First-principles data

compound & system & theory & remark & log10 of the per-bond transition state theory rate in s⁻¹ at 80 °C in 1 M etchant \\
\hline
reaction Si(OH)$_3$-OH + F⁻ (Si–O cleavage, aq) & 3 further explicit waters, etchant at 1 mol/L, associative path & ωB97M-V/C-PCM//B3LYP-D4 & this method missed its lab check; the change with temperature is unreliable & 1.2 \\
F⁻-induced Si–H bond scission in the SiGe model cluster Si(GeH$_3$)$_2$(OH)–H in water & 3 further explicit waters, etchant at 1 mol/L, associative path & PBE0-D3(BJ)/SMD//B3LYP-D4 & this method missed its lab check; the change with temperature is unreliable; rough, as its top isn't a saddle & -2.1 \\